| compound | symmetry | system | functional | remark | result |
|---|---|---|---|---|---|
| monoclinic Mg$_2$V$_3$O$_8$ | C2/m | - | HISS | - | largest atomic spin magnetic moment 0.843 Bohr magnetons |
| tetragonal BeSiSb$_2$ | I-42d | boron-for-silicon substitution (B$_{Si}$), substituted fraction x = 1/8 | GGA-PBEsol | - | calculated largest energy gap near the Fermi level 0.258 eV; calculated energy of the lowest unoccupied state relative to the highest occupied state 0.000 eV |
| tetragonal CuGa$_2$AsSe$_2$ | I-4m2 | bismuth-for-selenium substitution (Bi$_{Se}$), substituted fraction x = 1/10 | vdW-DF2 | doubtful: it includes the strain energy of another functional's geometry | substitution energy 1.55 eV |
| tetragonal HfIr$_4$Al$_3$ | P4/mmm | neutral vacancy on the iridium sublattice (V$_{Ir}$), 32-atom host supercell, chemical potentials taken from the elemental phases | r2SCAN+SOC | doubtful: it includes the strain energy of another functional's geometry | formation energy 1.95 eV |
| cubic ZrNiCuZn | F-43m | manganese-for-nickel substitution (Mn$_{Ni}$), substituted fraction x = 1/8 | r2SCAN+rVV10 | - | density of states within about 0.4 eV of the Fermi energy 0.655 states/eV per atom; spin polarisation near the Fermi level -2.42 %; net magnetic moment of the simulation cell (spin only) 3.378 Bohr magnetons; largest atomic spin magnetic moment 3.940 Bohr magnetons |
| ScSi2NbO8 | I-4 | neutral Nb vacancy, 48-atom cell | r2SCAN50 | - | calculated energy of the lowest unoccupied state relative to the highest occupied state 0.000 eV; net magnetic moment of the simulation cell (spin only) 5 Bohr magnetons; largest atomic spin magnetic moment 0.874 Bohr magnetons |
| orthorhombic Zn$_3$V$_2$O$_8$ | Cmce | - | HSE06 hybrid DFT | doubtful: it includes the strain energy of another functional's geometry | heat of formation -2.02 eV per atom |
| monoclinic ZrTi$_4$Mn | C2/m | - | GGA-PBEsol | - | mean atomic volume 16.3 Å³ per atom |
| monoclinic TiAlNb$_2$C$_4$ | C2/m | - | r2SCAN meta-GGA | - | density of states within about 0.2 eV of the Fermi energy 0.196 states/eV per atom |
| WMo3S2Se6 | Pmm2 | Fe substituting for Mo (site 2 of 3), 1 in 6 | HSE06 hybrid DFT | doubtful: the k-points may have missed a band edge, or a crossing of bands | calculated energy of the lowest unoccupied state relative to the highest occupied state 0.099 eV |
| orthorhombic Ti$_2$Ru$_3$Ir$_3$Al$_4$ | Imm2 | rhodium-for-iridium substitution (Rh$_{Ir}$) (next to 6 Al, 4 Ir, 2 Ru and 2 Ti), substituted fraction x = 1/6 | HSEsol | - | density of states within about 0.4 eV of the Fermi energy 0.176 states/eV per atom |
| hexagonal Ta$_5$CN$_4$ | P-6m2 | fluorine-for-nitrogen substitution (F$_{N}$) (site 2 of 2), substituted fraction x = 1/16 | r2SCAN meta-GGA | - | unit-cell edge length a 2.960 Å; c 14.49 Å; doped-site bond distance d$_{avg}$, averaged over the 6 nearest neighbours 2.315 Å; ΔV$_{atom}$/V$_{atom}$ 0.864 % |